Calculated properties

| Crystal | Functional | Remark | Acceptor level [eV] |
|---|---|---|---|
| cubic GaN, doped with 10^16 cm⁻³ Mg, grown at 850 °C with anion share 0.9 and 10^−2 bar of hydrogen, annealed at 610 °C | VASP (PBEsol with hybrid band edges) | hydrogen from H2 or its compound with the anion, whichever gives it the lower chemical potential | 0.127 |
| indium-doped GeO2 with a dopant concentration of 10^15 cm⁻³, annealed at 750 °C after growth at 1050 °C, an anion share of 1 and a hydrogen partial pressure of 10^0 bar | HSE (33% exact exchange) with charged-cell correction | hydrogen from H2 or its compound with the anion, whichever gives it the lower chemical potential | 0.609 |
| sodium-doped Cu2O with a dopant concentration of 10^16.1 cm⁻³, annealed at 650 °C after growth at 650 °C, an anion share of 1 and a hydrogen partial pressure of 10^−2 bar | VASP (PBEsol) | hydrogen from H2 or its compound with the anion, whichever gives it the lower chemical potential | 0.145 |
| cubic BN crystal with 10^18.6 beryllium atoms per cubic centimeter, grown at 1700 °C and anion share 1 in a hydrogen ambient of 10^−0.5 bar and subsequently heat-treated at 700 °C | HSE06 (33% exact exchange in cubic BN) with charge corrections | hydrogen from H2 or its compound with the anion, whichever gives it the lower chemical potential | 0.251 |